HSE gives H interstitial near the amorphous HfO$_2$/amorphous InGa$_3$Zn$_2$O$_8$ interface (on the a-InGa$_3$Zn$_2$O$_8$ side, 1.2 Å from interface 2, bonds: 1 O at charge +1, 2 Zn at charge -1) (remark: one site in one model; shallow levels aren't counted) a stable charge across the gap of amorphous InGa3Zn2O8 of 1 e.

TASK gives missing O atom near the interface of amorphous Al$_2$O$_3$ with amorphous InGa$_3$Zn$_2$O$_8$ (distance to interface 1 = 4.2 Å, in a-Al$_2$O$_3$, Al coordination number 4) (remark: one site in one model; shallow levels aren't counted; a lower structure may be missing) a stable charge across the gap of amorphous InGa3Zn2O8 of 2 e.